Simulation summary

SevenNet-l3i5 (machine-learned potential) predicts that trigonal Ce2NOCl (P3m1) has a VRH shear modulus G of 30.89 GPa, a Young's modulus (Voigt–Reuss–Hill average) of 81.23 GPa, an elastic constant C11 of 127.2 GPa, an elastic constant C12 of 65.29 GPa, an elastic constant C13 of 44.03 GPa and an elastic constant C33 of 105.5 GPa.

DFT-LDA predicts that Sr2SnO4 (I4/mmm) (at 15 GPa) has a volume of 13.2 Å^3/atom.

DFT (PBEsol) predicts that Co2Rh2NiAg (Amm2) has a net magnetization of 0.94 μ_B/atom.

SevenNet-l3i5 (machine-learned potential) gives monoclinic chromium indium telluride (CrInTe4) (P2/m) (-4.5% uniaxial strain along [010]) a volume of 29.1 Å^3/atom.